Simulation summary

formula	space group	case	functional	remark	result
ordered Mg2.5Zn0.5N2	Pmmn	S atom occupying a N lattice site (6-fold site), 1 of 16 replaced	r2SCAN	-	a-axis lattice constant 6.834 angstrom; unit-cell parameter b 7.157 angstrom; unit cell dimension c 5.190 angstrom; average distance from the impurity site to the 6 nearest atoms 2.480 angstrom; atomic volume change ΔΩ/Ω0 4.545 %
beta-Ti3Au	Pm-3n	Hf atom occupying an Au lattice site, 1 of 8 replaced	r²SCAN+D3(BJ)+SOC	-	DOS within ~0.4 eV of EF 1.104 states/eV per atom
LiTlZnSe2	P3m1	-	r²SCAN+rVV10	-	E_form -0.85 eV/atom
D022 NbPd3	I4/mmm	Ti substituting for Pd (site 2 of 2), 1 in 27	HSE06	-	energy of substitution 1.09 eV
In2AlP3	C222	neutral native Al interstitial, 24-atom supercell, elemental reference states	SCAN+rVV10	doubtful: it includes the strain energy of another functional's geometry	energy of formation 3.76 eV
VGeO4	I41md	(110) surface, 4.4 Å film	WC	-	net magnetization 0.17 μ_B/atom
TiVGe	I4/mmm	(001) surface, 6.9 Å film	PBEsol	-	E_surf 1.78 J/m^2
MgMn2F6	R-3	-	TM	doubtful: it includes the strain energy of another functional's geometry	E_form -2.74 eV/atom
MnGaAl2(100) slab	I4/mmm	thickness t = 3.7 Å	r2SCAN	doubtful: the cell's symmetry or starting geometry may have kept it from a lower structure	WF 3.83 eV
DyAgPb	P63mc	-	PBEsol	-	DOS within ~0.2 eV of EF 2.361 states/eV per atom; spin polarization around the Fermi energy -89.61 %; maximum site-projected spin moment 4.676 μB
CaZnCl4	I41/a	-	PBEsol+D3(BJ)	-	E_form -2.01 eV/atom
In2GaTe2Se	C2	-	HSE06	-	DOS within ~0.4 eV of EF 0.329 states/eV per atom